DFT results

crystal  symmetry  method  optical absorption per unit volume of a small spherical particle in water between 400 and 700 nm [μm²/μm³]  optical absorption per unit volume of a small spherical particle in water between 700 and 1350 nm [μm²/μm³]
orthorhombic Zr2Ni3  #43  r²SCAN  12  4.2
tetragonal Sc2Mg2Hf  #139  r²SCAN  18  4.4